DFT results

RPBE//r2SCAN+rVV10 run on α-cristobalite SiO2(101) slab with 4.9 single Si–OH groups per square nanometer of surface, reaction O-AlEt2* + H2 → O-AlHEt* + C2H6 (co-reactant's ligand exchange; following O-H* + AlEt3 → O-AlEt2* + C2H6; the grafted Al is bonded to one O and one OH of the surface), lateral cell size 1.63 nm² (remark: not checked against measurements; includes a rearrangement after desorption) finished: desorption energy of the gas-phase product = -0.65 eV